Q: What does PBEsol give for a neutral vacancy on the Ti sublattice (V_Ti) (site 2 of 3) in ordered TiPtGe0.75Si0.25 [Amm2, no. 38] (supercell size: 24 atoms)?
A: The mean outward relaxation of the nearest neighbours around the defect is -0.013 Å and the maximum host-atom displacement Δr_max is 0.040 Å.

Q: What does MACE-MPA-0 (machine-learned potential) give for ordered Al1.5Ga0.5NP [Pm, no. 6]?
A: The longitudinal acoustic velocity (polycrystalline average) is 7.168 km/s, the S-wave velocity of the polycrystalline material is 3.845 km/s and the Debye temperature from elastic wave velocities is 516.0 K.

Q: What does PBE give for a sheet of ordered Sn0.5Si0.5STe0.5Se0.5 (remark: doubtful: the cell and its end members may not have kept one structure)?
A: The ΔE_mix vs. isostructural 2D SnSiS2Se2 and 2D SnSiS2Te2 is -2.925 meV/atom.

Q: What does PBE give for a (110) film of CdTe (about 12 Å thick, with Se for the outermost Te)?
A: The valence band maximum below the vacuum level is 5.41 eV.

Task: estimate the PBE+D3(BJ) result for a sheet of rhombohedral Bi2Se3 [R-3m] (2 layers).
Answer: cleavage energy Ecl 0.41 J m⁻²

Q: What does PBE0@PBE give for a sheet of lead monoselenide [Cmcm, no. 63] (layer count 2)?
A: The EA is 2.95 eV.
Experimentally, PbSe (Fm-3m) has an electron affinity of 4.2 eV.

Task: estimate the vdW-DF-cx result for NiCo2Ti3Si2Ge [Pm, no. 6] (remark: doubtful: it includes the strain energy of another functional's geometry).
Answer: formation energy referenced to the Amm2 phases of Ti3Co2NiSi3 and Ti3Co2NiGe3 -8.333 meV/atom

Q: What does PET-MAD-S 1.6+D3(BJ) (machine-learned potential) give for ordered CdS0.25Se0.25Te0.5 [Pmm2, no. 25]?
A: The formation energy per atom is -0.65 eV per atom.

Task: estimate the PBE result for Bi incorporated on the W sublattice (Bi_W) in WTa3N4 [P-6m2, no. 187] (1-in-4 replacement).
Answer: D(E) averaged from about 0.4 eV below to about 0.4 eV above EF 0.135 states/eV per atom

Q: What does vdW-DF-cx give for the (001) surface of TiTa2N3 [I4/mmm] (13.0 Å film)?
A: The work function Φ is 2.79 eV.

Task: estimate the PBEsol result for HfSnS4 [P21].
Answer: S-wave velocity of the polycrystalline material 2.312 km/s and Debye temperature from elastic wave velocities 279.2 K

Task: estimate the PBEsol result for a (11-20)-oriented surface of ordered Mg0.5Zn0.5O [P3m1, no. 156] (d_slab = 8.2 Å).
Answer: valence band maximum below the vacuum level 5.63 eV